Computed values

[r2SCAN] Nb8InC4 [C2/m]: r2SCAN electron-phonon resistivity at 300 K in the lowest-resistivity direction = 43.03 μΩ-cm
[r2SCAN] DyPdZn [P-62m]: r2SCAN electron-phonon resistivity at 300 K in the lowest-resistivity direction = 37.23 μΩ-cm
[r2SCAN] Hf3Al4C6 [R-3m]: r2SCAN electron-phonon resistivity at 300 K in the lowest-resistivity direction = 23.74 μΩ-cm
[r2SCAN] Sn4Ag4Y3 [C2/m, No. 12]: r2SCAN electron-phonon resistivity at 300 K in the lowest-resistivity direction = 16.96 μΩ-cm, r2SCAN electrical resistivity anisotropy ratio (max/min) = 3.07, phonon-limited resistivity at 77 K from the Ziman formula (r2SCAN) = 5.21 μΩ-cm, phonon-limited temperature coefficient of resistivity α (r2SCAN, 300 K) = 0.348 % per K, Drude relaxation time at 300 K (r2SCAN) = 21.3 fs, intraband plasma energy at the r2SCAN level = 2.94 eV